DFT results

1. delafossite LaCuO2 in R-3m, Ti substituting for Cu, 1 in 8: DFT (PBEsol) (remark: doubtful: the moment doesn't fit the electron count, so bands are partly filled on this k-mesh) net μ<sub>spin</sub> per cell 1.222 μB, maximum atom-resolved spin moment 0.664 μB
2. ScAgH<sub>4</sub>Cr<sub>2</sub>O<sub>10</sub> in P-1, triclinic, H<sub>i</sub><sup>0</sup>, 36-atom cell: HLE17 net μ<sub>spin</sub> per cell 1.004 μB
3. cesium sodium yttrium chloride (Cs<sub>2</sub>NaYCl<sub>6</sub>) in Fm-3m, cubic, Se<sub>Cl</sub>, 1 in 24: vdW-DF2 net μ<sub>spin</sub> per cell 1 μB, maximum atom-resolved spin moment 0.841 μB
4. Cs<sub>4</sub>TeHI in I4mm, tetragonal, V<sub>Cs</sub><sup>0</sup> (next to 2 H), 35-atom cell: DFT-LDA (remark: doubtful) net μ<sub>spin</sub> per cell 0.000 μB, maximum atom-resolved spin moment 0.000 μB
5. SrAcFeO4 in I4mm, Sn substituting for Fe, 1 in 5: HSE12s net μ<sub>spin</sub> per cell 19 μB, maximum atom-resolved spin moment 4.090 μB
6. Rb<sub>2</sub>FeI<sub>4</sub> in P2<sub>1</sub>, monoclinic, Br<sub>I</sub> (site 1 of 4), 1 in 16: DFT (PBEsol) net μ<sub>spin</sub> per cell 16 μB, maximum atom-resolved spin moment 3.295 μB
7. HfZrTiS6, Cl_S (next to 2 Hf and 1 Zr) in a sheet, 8.33% Cl doping: LDA+SOC (remark: doubtful) net μ<sub>spin</sub> per cell 0.333 μB, maximum atom-resolved spin moment 0.117 μB, highest atom-resolved orbital moment m<sub>L</sub> in absolute value 0.001 μB
8. Ag2CdSiS4 in Pmn21, Ni substituting for Cd, 1 in 4: r²SCAN+rVV10 net μ<sub>spin</sub> per cell 2 μB, maximum atom-resolved spin moment 1.467 μB
9. In<sub>3</sub>Al<sub>3</sub>P<sub>5</sub>Sb in Cm, monoclinic, V<sub>P</sub><sup>0</sup> (site 1 of 5), 36-atom cell: r²SCAN+D3(BJ) (remark: doubtful) net μ<sub>spin</sub> per cell 0.500 μB, maximum atom-resolved spin moment 0.063 μB
10. Co<sub>4</sub>NiCu in P-6, hexagonal, Pd<sub>Cu</sub>, 1 in 6: r2SCAN meta-GGA (remark: doubtful) net μ<sub>spin</sub> per cell 48.21 μB
11. ZnN<sub>2</sub>H<sub>4</sub>Te in P2<sub>1</sub>, monoclinic, V<sub>H</sub><sup>0</sup> (site 3 of 4), 32-atom cell: r²SCAN+rVV10 net μ<sub>spin</sub> per cell 1 μB
12. IGZO (InGaZnO<sub>4</sub>) in R3m, rhombohedral, Ir<sub>Ga</sub>, 1 in 4: optB88-vdW net μ<sub>spin</sub> per cell 2.031 μB
13. Mg<sub>3</sub>Zn<sub>5</sub>S<sub>5</sub>Se<sub>3</sub> in P3m1, trigonal, F<sub>i</sub><sup>0</sup>, 48-atom cell: DFT (PBEsol) (remark: doubtful) net μ<sub>spin</sub> per cell 0.324 μB, maximum atom-resolved spin moment 0.066 μB
14. CrAuF<sub>6</sub> in R-3, rhombohedral, Cd<sub>Cr</sub>, 1 in 4: PBEsol+U net μ<sub>spin</sub> per cell 6 μB, maximum atom-resolved spin moment 2.232 μB
15. Mg<sub>5</sub>CuO<sub>6</sub> in C2/m, monoclinic, Ag<sub>Cu</sub>, 1 in 4: HISS (remark: doubtful: a missing or small moment may come from starting with too little spin, or none) net μ<sub>spin</sub> per cell 2 μB
16. Sr<sub>3</sub>Bi<sub>2</sub>Se<sub>6</sub> in R-3m, rhombohedral, Ge<sub>Bi</sub>, 1 in 6: r²SCAN+D3(BJ)-ATM net μ<sub>spin</sub> per cell 1 μB, maximum atom-resolved spin moment 0.214 μB